Computed values

Calculations on Ag1 Mg4 Pt3 Sb4 (space group P-43m) with PET-OMAD-S (machine-learned potential) yield a ΔEf of -0.58 eV atom⁻¹.
Calculations on Ga2NAs (space group P3m1) (+0.5% biaxial strain in the (11-20) plane) with r2SCAN (remark: without LO-TO splitting) yield a highest optical phonon frequency at Γ of 618 cm-1.